interface between a-Sr0.9Nb0.1O1.15 and GaP
functional: r2SCAN with hybrid band edges
remark: a learned potential made the glass; this method failed its lab check
conduction band offset (CBO, the insulator relative to the semiconductor): 0.471 eV
valence band offset (VBO, barrier for holes): 1.696 eV

I4/mcm Mo5Si3(101) on R-3 ZnPdF6(01-12)
functional: r2SCAN+rVV10 with HSE06 band edges
remark: this method failed a lab check: a barrier's change between two metals on one substrate
n-SBH: 0.49 eV
p-SBH: 3.41 eV

orthorhombic Cu3Al(021)/orthorhombic BaCu2S2(100)
functional: r2SCAN+rVV10 with HSE06 band edges
remark: this method failed a lab check: a barrier's change between two metals on one substrate
n-SBH: 1.37 eV
p-SBH: 0.66 eV

P-3m1 SiTe2(10-10) on P63mc InN(10-10)
functional: r2SCAN+rVV10 with HSE06 band edges
remark: this method failed a lab check: a barrier's change between two metals on one substrate
n-SBH: -1.00 eV
p-SBH: 1.68 eV

W5Si3 on a Ge(110) substrate
functional: r2SCAN with HSE06 band edges
n-SBH: 0.60 eV
p-SBH: 0.06 eV

interface between a-Nd0.6Si0.4O1.7 and 4H-SiC
functional: r2SCAN with hybrid band edges
remark: a learned potential made the glass; this method failed a lab check: barrier for electrons; 4f levels left out
conduction band offset (CBO, the insulator relative to the semiconductor): 1.451 eV

amorphous Sr0.8Y0.2O1.1 on GaN
functional: r2SCAN with hybrid band edges
remark: a learned potential made the glass; this method failed a lab check: barrier for electrons
conduction band offset (CBO, the insulator relative to the semiconductor): 1.121 eV

VZn3 on a ZnO(10-10) substrate
functional: r2SCAN with HSE06 band edges
remark: this method failed its lab check
n-SBH: 0.00 eV
p-SBH: 2.50 eV

hexagonal MoC(11-20)/hexagonal LiNbO2(0001)
functional: r2SCAN+rVV10 with HSE06 band edges
remark: this method failed a lab check: a barrier's change between two metals on one substrate
n-SBH: 1.93 eV
p-SBH: 0.43 eV

interstitial O at the TiSi(010)/Si(110) interface, 2D concentration of 1.59×10¹⁴ atoms per cm²
functional: r2SCAN
remark: a nearly equal site gives another shift; an idealized interface; this method failed its lab check
electron Schottky barrier height: 0.35 eV
barrier height for hole injection from the contact: 0.43 eV

orthorhombic ScSi(010)/hexagonal WS2(0001)
functional: r2SCAN+rVV10 with HSE06 band edges
remark: this method failed a lab check: a barrier's change between two metals on one substrate
n-SBH: 0.39 eV
p-SBH: 1.12 eV

WSe2 monolayer/Au(100) interface
functional: r2SCAN+rVV10 with HSE06 band edges
remark: this method failed a lab check: a barrier's change between two contacts, against spectra
n-SBH: 0.893 eV
p-SBH: 0.857 eV